| Crystal | Symmetry | Functional | Remark | Result |
|---|---|---|---|---|
| antifluorite potassium sulfide | - | r2SCAN+D3(BJ) | without LO-TO splitting | highest zone-center phonon frequency 179 cm⁻¹ |
| Hf2LaKO6 | P4/mmm | GGA-PBE | - | lowest optical phonon at the zone centre (negative if imaginary) -73.85 cm⁻¹ |